Calculated properties

single Hf atom on free-standing graphene with a six-atom vacancy (one ring removed) whose 6 edge atoms are each terminated by one H, adsorption site, 72-atom periodic sheet by r2SCAN+rVV10 -> work function Φ from the vacuum level on the atom's side 3.71 eV